At the r2SCAN + one-dimensional multiphonon theory with HSE06 coupling level, nickel incorporated on the tin sublattice (NiSn) in cassiterite (tin dioxide) (net spin 0 μB at charge 0 and 1 μB at charge -1, in a metastable form at charge -1) (remark: depends on where the coupling is taken; such values missed their lab check badly, and real capture can be far faster) shows an electron capture cross-section σn at 300 K via direct multiphonon emission, defect charge q = 0 before capture of 1.3e-16 cm².